Calculated properties

Ta3Mo5 (space group Immm, no. 71) by r²SCAN → volume 16.4 Å³ per atom
Ag2Ga3 (space group P-3m1, no. 164) by r²SCAN → volume 18.7 Å³ per atom
Y5Mg13Cu5 (space group Cmcm, no. 63) by r²SCAN → volume 21.8 Å³ per atom
MgRh2Sn (space group P4/mmm, no. 123) by r²SCAN → volume 15.6 Å³ per atom